Simulation summary

| compound | case | method | remark | direct multiphonon capture cross-section at 300 K (electron capture at charge -1) [cm²] |
|---|---|---|---|---|
| monoclinic HfO2 | Si incorporated on the Hf sublattice neighboring Si incorporated on the Hf sublattice, spin magnetic moments of 1 and 0 μB in charge states -1 and -2, respectively | r2SCAN + one-dimensional multiphonon theory with HSE06 coupling | one charge is never the lowest (negative U); such values missed their lab check badly, and real capture can be far faster | 1.3e-17 |